Calculated properties

## the reaction N2H4* → NH2NH* + H* on Mo(110) precovered with 2.3 acac per nm², 1.75 nm² cell, acac: acetylacetonate
optB88-vdW//rev-vdW-DF2 results
remark: the same calculation in rev-vdW-DF2 missed its lab check on clean surfaces' barriers; the layer has a lower arrangement that the search missed; the clean surface's cell may differ in width
change in apparent activation energy relative to the clean surface, both measured from the gas phase: 0.30 eV